Simulation summary

[RPBE//r2SCAN+rVV10] (0001) surface of fluorinated α-Al2O3, 15.3 F atoms/nm², ligand transfer F* + AlH(CH3)2 → H* + AlF(CH3)2, which hands H to a top Al atom (originally bonded to 3 O and 3 F), 1.37 nm² cell (remark: not checked against measurements): E_ads before reaction (negative = bound) = 0.23 eV, net reaction energy including product desorption, relative to the separated reactants = -0.09 eV, ΔE_rxn (separated reactants → adsorbed products, before desorption) = 0.12 eV, E_des of the gaseous product = -0.21 eV